DFT results

tetragonal Ag3CuPd4 [I4/mmm, #139] | r2SCAN | mean interband ε2 from 800 to 2500 nm: 15